Simulation summary

Calculations on the (100) surface plane of tetragonal Pt4Sn (space group I4/m) (slab thickness = 9.4 Å) with vdW-DF2 (remark: doubtful: it includes the strain energy of another functional's geometry) yield a γ_surf of 0.71 J m-2.

With MACE-MPA-0 (machine-learned potential), we obtain for the (110) surface plane of tetragonal Ag2SiAs2 (space group I-42d) (slab thickness = 14.4 Å) a γ_surf of 0.39 J m-2.

Calculations on the (010) surface plane of monoclinic Cd3O2Cl2 (space group P21/c) (slab thickness = 10.1 Å) with LDA (remark: doubtful: it includes the strain energy of another functional's geometry) yield a γ_surf of 0.69 J m-2.

Calculations on the (010) surface plane of monoclinic CsTlTeSe2 (space group C2/m) (slab thickness = 5.4 Å) with PBEsol yield a γ_surf of 0.16 J m-2.

Calculations on the (10-11) surface plane of rhombohedral Pt7Ag6 (space group R-3m) (slab thickness = 9.0 Å) with r2SCAN+SOC (remark: doubtful: it includes the strain energy of another functional's geometry) yield a γ_surf of 1.38 J m-2.

Calculations on the (100) surface plane of orthorhombic Cu2AlTeSe2 (space group Cmc21) (slab thickness = 11.8 Å) with HISS (remark: doubtful: it includes the strain energy of another functional's geometry) yield a γ_surf of 0.29 J m-2.

Calculations on the (001) surface of TiRuO4 (space group P21/c) (4.9 Å film) with r2SCAN yield a γ_surf of 1.35 J m-2.

With r2SCAN, we obtain for the (100) surface plane of tetragonal CaRuCoSi2 (space group I-4m2) (slab thickness = 6.0 Å) a γ_surf of 2.03 J m-2.

With r2SCAN+SOC, we obtain for the (100) surface plane of orthorhombic SrAuIn (space group Pnma) (slab thickness = 3.8 Å) (remark: doubtful: it includes the strain energy of another functional's geometry) a γ_surf of 0.83 J m-2.

Calculations on the (101) surface plane of tetragonal Rh3Si (space group I4/mcm) (slab thickness = 4.3 Å) with PBEsol yield a γ_surf of 2.32 J m-2.

With MACE-MPA-0 (machine-learned potential), we obtain for the (001) surface plane of monoclinic MnSe2O5 (space group C2/c) (slab thickness = 12.7 Å) a γ_surf of 0.18 J m-2.

Calculations on the (100) surface plane of tetragonal ScIn2AlN4 (space group I-4) (slab thickness = 12.0 Å) with MS0 (remark: doubtful: it includes the strain energy of another functional's geometry) yield a γ_surf of 2.90 J m-2.

Calculations on the (010) surface of SrHOI (space group Pnma) (8.4 Å film) with r2SCAN+D3(BJ) yield a γ_surf of 0.56 J m-2.

With r2SCAN, we obtain for the (110) surface plane of tetragonal TaNbMoMn (space group P4mm) (slab thickness = 8.8 Å) (remark: doubtful: the cells may be in different spin or electronic states, so their differences needn't come from the stated change) a γ_surf of 2.81 J m-2.

With LDA, we obtain for the (010) surface plane of monoclinic La5YAs6 (space group C2/m) (slab thickness = 6.4 Å) (remark: doubtful: it includes the strain energy of another functional's geometry) a γ_surf of 1.39 J m-2.

Calculations on the (110) surface plane of Heusler Ni2CuSb (slab thickness = 6.3 Å) with PBEsol yield a γ_surf of 1.24 J m-2.

Calculations on the (101) surface plane of tetragonal Ba3Sr4 (space group I4/mmm) (slab thickness = 14.2 Å) with vdW-DF3-opt1 (remark: doubtful: it includes the strain energy of another functional's geometry) yield a γ_surf of 0.42 J m-2.

With LDA, we obtain for the (110) surface of CaZn2Al2 (space group P4/nmm) (8.3 Å film) (remark: doubtful: it includes the strain energy of another functional's geometry) a γ_surf of 1.20 J m-2.

With r2SCAN, we obtain for the (001) surface of CeRuSn (space group C2/m) (19.2 Å film) a γ_surf of 1.22 J m-2.

Calculations on the (10-10) surface plane of trigonal LaVN2 (space group P3121) (slab thickness = 11.2 Å) with PBEsol yield a γ_surf of 1.61 J m-2.

Calculations on the (11-20) surface plane of trigonal CsTiO6I (space group P312) (slab thickness = 7.8 Å) with vdW-DF2 (remark: doubtful: it includes the strain energy of another functional's geometry) yield a γ_surf of 0.55 J m-2.

Calculations on the (110) surface plane of B2 ScAg (space group Pm-3m) (slab thickness = 12.0 Å) with LDA (remark: doubtful: it includes the strain energy of another functional's geometry) yield a γ_surf of 1.50 J m-2.

With r2SCAN+rVV10, we obtain for the (100) surface of D023 MgAg3 (space group I4/mmm) (6.1 Å film) (remark: doubtful: it includes the strain energy of another functional's geometry) a γ_surf of 1.23 J m-2.

Calculations on the (111) surface plane of cubic Ba6Sr2Pd (space group Fm-3m) (slab thickness = 21.6 Å) with optB88-vdW (remark: doubtful: it includes the strain energy of another functional's geometry) yield a γ_surf of 0.31 J m-2.